First-principles data

## silicon (Si) in #227, (111) cleavage through a layer of substitutional Ge on Si sites, 1 Ge per primitive in-plane unit cell (planar density 7.8 × 10¹⁴ cm⁻²), electrically neutral cell, fracture plane between layers originally 2.36 Å apart
r²SCAN+rVV10 on r²SCAN geometries results
remark: not checked against measurements
change in the work of rigid separation from the pure host value, per germanium atom: -0.15 eV
ideal cleavage strength (rigid separation, estimated at the opening where the r2SCAN stress peaks): 21.4 GPa
relative change in peak traction compared with the pure crystal, estimated at the r2SCAN peak opening: -5.7 %